zinc blende Si0.5Ge0.5, Si vacancy (VSi), an ordered alloy, charge -3, spin 1/2, about C2v symmetry, nucleus: Si with 4 Ge at 2.41 to 2.47 Å, 2.47 Å from the atom with the most spin, mean of 2 alike / r2SCAN on HSE06 geometries (remark: the isotropic part lacks core polarization) / ²⁹Si Fermi contact term -56.8 MHz / ²⁹Si anisotropic HFCC A_aniso (A∥ = A_iso + 2A_aniso) -6.89 MHz
electron-impact ion-pair formation from gas-phase ZrF2Cl giving ZrFCl⁺ and F⁻ / ωB97M-V//ωB97X-D3(BJ) (remark: not checked against measurements) / 0 K thermochemical limit for the reaction 10.72 eV
sinoite (disilicon dinitride oxide), silicon–nitrogen divacancy (VSi–VN), charge +1, spin 1, about C1 symmetry, nucleus: N with 1 N at 1.40 Å and 2 Si at 1.82 to 1.95 Å, 5.05 Å from the atom with the most spin / r2SCAN on HSE06 geometries (remark: in a test radical the isotropic part was over 25% off the all-electron value) / ¹⁴N isotropic hyperfine coupling constant 15.9 MHz / b(¹⁴N) in A∥ = a + 2b 12.3 MHz
lanthanum-doped HfO2/SiO2 on (001) silicon, O atom (bonded to 3 Hf at 2.02 to 2.66 Å; 5.3 Å into the amorphous HfO2 from the SiO2/HfO2 interface nearest the channel's upper face) in a stack / HSE06 ΔSCF (remark: atoms' shifts narrowly missed their lab check; one small model of the interface; includes this model's interface dipole) / O 1s core-electron binding-energy shift ΔEb against the interior average of the amorphous SiO2 on the top face of the channel -2.52 eV
gas-phase reaction Al(CH2CHCH2)(C2H5)2 → AlH(CH2CHCH2)(C2H5) + C2H4 / ωB97M-V//PBE0-D3(BJ) (remark: this method missed its lab check) / reaction enthalpy at 298 K 119.9 kJ/mol
an isolated pair of neutral Ar and Ga atoms, lowest electronic state found, classical scattering by the repulsive part of the potential, by centre-of-mass energy / scalar-relativistic CCSD(T) (remark: not checked against measurements) / momentum transfer cross-section σmt at a collision energy of 100 eV 3.59 Å² / momentum transfer cross-section σmt at a collision energy of 300 eV 2.03 Å² / momentum transfer cross-section σmt at a collision energy of 1000 eV 1.03 Å²
amorphous In-Ga-Zn oxide (In:Ga:Zn = 5:1:3), O atom (bonded to 3 In and 1 Zn; 2.99 Å from the defect) at interstitial H (charge +1; as a hydroxyl; nearest metals Zn at 2.3 Å, Zn at 2.6 Å, In at 2.6 Å, In at 2.6 Å and Ga at 2.8 Å) / r2SCAN (remark: not checked against measurements; a learned potential made the glass; without the cell's charged background, about 0.2 eV higher per unit of positive charge; with the core hole its sign may differ) / initial-state ΔBE(O 1s) vs. the O mean in the defect-free film -0.04 eV / initial-state O 1s core-level shift (CLS) from the same atom's binding energy in the pristine structure -0.12 eV
gas-phase reaction Ga(OtBu)3 → Ga(OH)(OtBu)2 + Me2C=CH2 / r2SCAN-D4//PBE0-D3(BJ) (remark: not checked against measurements) / one-step activation enthalpy at 298 K 219.1 kJ/mol